Calculated properties

We ran r2SCAN on Rh-substituting Zn at the [001] symmetric tilt Σ5 (310) grain boundary in CsCl-type RhAl (substituting for Rh 1.3 Å from the boundary plane, one solute atom per 0.84 nm²) (remark: not checked against measurements) and found that its energy of the segregated solute minus that of the solute on a substitutional site in bulk RhAl is -1.63 eV.